PBEsol run on α-cristobalite SiO2(101) with 4.9 single silanols per nm², band of the O-H stretch of weakly hydrogen-bonded OH bonded to Si (the lower in wavenumber of 2 such; 3 modes per cell) at the reacting site before the step O-H* + Si(nPr)(OMe)3 → O-Si(nPr)(OMe)2* + MeOH, 1.6 nm² cell (remark: such values missed their lab check in r2SCAN+rVV10) finished: intensity-weighted centroid of the harmonic frequencies = 3491 cm⁻¹